{"compound": "ZrTi2O6", "space_group": "P1", "method": "hybrid DFT (HSE06)", "theoretical band gap [eV]": 4.44}
{"compound": "LiBiSi2O6", "space_group": "C2/c", "method": "an optimally tuned hybrid with spin-orbit coupling", "theoretical band gap [eV]": 5.76}
{"compound": "In₅As₃Se₃", "space_group": "Pmm2, orthorhombic", "method": "hybrid DFT (HSE06)", "theoretical band gap [eV]": 0.85}
{"compound": "Ga₄As₂O₉", "space_group": "Pbam, orthorhombic", "method": "hybrid DFT (HSE06)", "theoretical band gap [eV]": 4.90}